Crystal; Space group; System; Theory; Remark; Result
Au₃CuInSb; R3m, No. 160; -; PET-MAD-S 1.6 (machine-learned potential); -; heat of formation 0.05 eV per atom
(001) CuFePd₃ surface; Cmcm, No. 63; 7.7 Å slab; r²SCAN+rVV10; -; "mean density of states in a window of roughly ±0.2 eV centred on E_F 0.597 states/eV per atom; spin polarization ratio near the Fermi energy -56.38 %; maximum site-projected spin moment 3.604 μ_B"
(110) NNb₃Si surface; Cmcm, No. 63; 6.3 Å slab; PBEsol; -; mean density of states in a window of roughly ±0.2 eV centred on E_F 0.719 states/eV per atom
Se₂Zr; P6₃mc, No. 186; -; HSE06+D3; -; atomic volume 26.3 Å^3/atom
La2Ru2Ga; C2/c; -; MACE-MPA-0 (machine-learned potential); -; bulk modulus K 87 GPa
Cd₃S₂Se; Fdd2, No. 43; Se-site Sb (Sb_{Se}), 1 out of 4; PBEsol+D3(BJ); doubtful: it includes the strain energy of another functional's geometry; substitutional energy 2.48 eV
MoPd₆Ti; Pmm2, No. 25; -; r2SCAN; -; "unit-cell edge length a 4.503 Å; b lattice parameter 5.450 Å; c-axis lattice parameter 4.829 Å"
Co2PtCu5; Cmmm; -; PBEsol+DMFT; -; "maximum dynamically screened moment of a d shell in the paramagnetic state 1.619 μ_B; largest instantaneous d-shell magnetic moment 1.833 μ_B"
Ag₂GeHgS₃Se; Cm, No. 8; Hg-site In (In_{Hg}), 1 out of 4; PBEsol+D3; doubtful: it includes the strain energy of another functional's geometry; substitutional energy -0.37 eV
CuNiTe; -; (001) film, slab thickness of about 12 Å, indexed in the ordered cell, Cu atoms nearest the surface replaced with Mn; PBEsol+DMFT; -; "maximum dynamically screened moment of a d shell in the paramagnetic state 3.814 μ_B; largest instantaneous d-shell magnetic moment 3.904 μ_B"
F₆MoSr; I4/m, No. 87; -; AM05; -; "spin polarization ratio near the Fermi energy 100 %; maximum site-projected spin moment 1.533 μ_B"
ZrPdNiSn; F-43m; -; r²SCAN-L; -; "mean density of states in a window of roughly ±0.2 eV centred on E_F 0.508 states/eV per atom; mean Fermi velocity ⟨v_F⟩ 4.126 10⁵ m/s"